Computed values

## C-type Y₂O₃, Sb atom occupying an Y lattice site, charge -3, spin 1/2, on the Y site with 6 O at a mean 2.28 Å, about C2 symmetry, nucleus: Sb with 2 O at 2.15 to 2.16 Å, part of the defect and with the most spin
PBEsol on HSE06 geometries results
remark: this charge is never the stable one; the sign means little, as η is near 1
¹²¹Sb nuclear quadrupole coupling constant: 762 MHz